rev-vdW-DF2 gives atomic H adsorbed on Si-terminated hexagonal MoSi2(10-11) a net Bader charge on the adsorbate of -0.57 e, a work function change on adsorption (one adsorbate per 1.07 nm²) of -0.12 eV and a highest harmonic wavenumber of the adsorbate of 1433 cm-1.

TASK on r²SCAN+rVV10 geometries gives a SrRuO₃/t-PbTiO₃ (P4mm)/SrRuO₃ (001) junction with RuO₂-terminated electrodes at zero bias (short circuit) (17 cation planes thick, ending in PbO, cubic perovskite SrRuO3 strained to fit the film, abrupt single-domain model, with Sr in place of all the outermost cations at its top interface) (remark: not checked against measurements; carriers spilled into the film in r2SCAN+rVV10, so barriers and fields reflect a pinned band edge, not the interface; sensitive to spin; a band edge is near the Fermi level in r2SCAN+rVV10, so carriers may spill into the film; such voltages were far off in lab checks, mostly with the wrong sign) a built-in voltage (top electron barrier minus bottom, at zero displacement field) of -0.03 V.

rev-vdW-DF2//r²SCAN+rVV10 predicts that the reaction [C4H10N]* + HfCl4 → Cl* + [C4H10N]HfCl3 at a full inhibitor layer of butylamine (bound by BuNH2 + OH* → C4H10N* + H2O; 4.2 per nm²), less one molecule per cell, on a-HfO₂ slab with 6.7 surface OH per nm² (1.19 nm² cell) (remark: not checked against measurements; in the adsorbed product the ligand only bridges to the surface; one patch of a glass that a learned potential made) has a reaction energy (from the separated reactants to the adsorbed products) of -1.19 eV.

ωB97X-D3(BJ) predicts that the RuOF₄ + N₂H₄ → RuO(NH₂NH)F₃ + HF protolysis transition state in the gas phase (singlet path) has a H-F distance (forming bond) of 1.16 Å and a H-F Mayer bond order (forming bond) of 0.49.

r²SCAN+rVV10 gives the reaction benzotriazole → C6H5N3* (with its ring open) on clean ruthenium (0001) surface (1.01 nm² cell) a N-N distance at the transition state (a bond that the reaction breaks) of 1.95 Å, a lower bound on the transition state's imaginary frequency of 289 cm-1 and a zero-point correction to the transition-state energy (relative to the separated reactants) of -0.18 eV.

r2SCAN gives Be on the Ga site in gallium mononitride (in its lowest form at each charge) (remark: not checked against measurements) a lowest principal value of the elastic dipole (positive if it expands the crystal) (charge -1, Fermi level at the valence band top) of -9.7 eV, a middle principal value of the elastic dipole (positive if it expands the crystal) (charge -1, Fermi level at the valence band top) of -9.7 eV and a highest principal value of the elastic dipole (positive if it expands the crystal) (charge -1, Fermi level at the valence band top) of -6.6 eV.

r²SCAN+rVV10 predicts that the etch step *Al + *NH2 + HF(g) → *Al-F + NH3(g) (HF turning NH2 into NH3) on AlN(0001) with a mixed 3:1 NH₂:NH₃ termination covering all outermost Al atoms (1.00 nm² cell) (remark: one edge is a state of the slab's back; the polar slab has an unscreened field) has a calculated gap of the thin slab with its surface states (before the step) of 2.84 eV and a calculated gap of the thin slab with its surface states (after the step, with any gaseous product gone) of 2.66 eV.

ωB97M-V/C-PCM//B3LYP-D4 gives the transformation of B(OH)₂(OB(OH)₂) into P(O)(OH)₂(OB(OH)₂) by aqueous H₃PO₄ with B(OH)₃ as the by-product (undissociated molecules at 1 mol/L in pure water, no explicit solvent) (remark: checked against only a few measurements) a Gibbs energy of reaction at 25 °C of 1.1 kJ/mol.

PBEsol on r²SCAN geometries predicts that tellurium on an oxygen site at an I2-type (0001) stacking fault in zinc monoxide [P6₃mc, no. 186] (charge 0) (remark: not checked against measurements) has a segregation energy (on the site nearest the fault plane, negative if bound) of -0.138 eV.

LDA on PBEsol geometries gives randomly distributed Co vacancies in cobalt monosilicide [P2₁3, no. 198] (3.1 per 100 lattice sites, or 6% of the Co sites) a density of states at the Fermi level of 0.19 states/(eV atom).

r²SCAN+rVV10 predicts that SiH₂I₂ over Ir(111) partly covered by a (2×2) O adlayer of one-quarter monolayer in fcc threefold hollows (coverage 0.98 per nm², reacted: split into SiHI (on Ir and O), OH (with O from the surface, unbound) and I (on Ir), 1 Si-H and 1 I-Si bonds opened) (remark: not checked against measurements; other products may be lower) has a reactive adsorption energy from the gas (negative if exothermic) of -4.51 eV.

transition-state theory on optB88-vdW//r²SCAN+rVV10 gives TaCl5 adsorbed on amorphous Si₃N₄ with 4.3×10¹⁴ cm⁻² NH₂ and 4.3×10¹⁴ cm⁻² NH (1.16 nm² cell, gas at 10 Pa) (remark: not checked against measurements; includes a surface proton's move; one patch of a glass that a learned potential made; the slab has a lower form) a log10 of the equilibrium fractional coverage by the intact molecule, ignoring reactions (250 °C) of 0.0.

HSE06 gives S on the O site in indium gallium zinc oxide [P2/m, no. 10] (with its cations ordered, on the O site with 2 Ga + 2 Zn neighbours at a mean 2.03 Å, net spin 0 μB at charge +2 and 1 μB at charge +1, in a metastable form at charge +2) (remark: one charge is never the lowest (negative U); a lower electronic state was found; from an extrapolated curve; such values missed their lab check) a relaxation energy (charge +1, from the geometry of charge +2) of 3.13 eV.

CCSD(T)//ωB97X-D3(BJ) gives the gas-phase dissociation ZnHI → ZnI + H (remark: not checked against measurements) a bond dissociation energy at 0 K of 3.27 eV.

PBEsol gives the O interstitial in ruthenium monoaluminide [Pm3̄m, no. 221] (remark: not checked against measurements) a formation energy relative to that of O's most stable site (extreme Ru-rich limit, where a native defect costs no energy) of 0.00 eV, a formation energy relative to that of O's most stable site (extreme Al-rich limit, where a native defect costs no energy) of 0.00 eV and a formation energy relative to that of O's most stable site (chemical potentials midway between their two extremes) of 0.00 eV.

r²SCAN+rVV10 predicts that AlCl₃ adsorbate on a bare germanium (100) substrate, p(2×2) buckled-dimer surface (coverage 0.78 per nm², intact) has a deformation energy of the surface of 0.35 eV, a deformation energy of the adsorbate of 1.16 eV, an interaction energy of the deformed adsorbate and surface of -3.29 eV, a nonlocal dispersion term of the adsorption energy of -0.31 eV, a zero-point energy change on adsorption of 0.01 eV and a highest harmonic wavenumber of the adsorbate of 555 cm-1.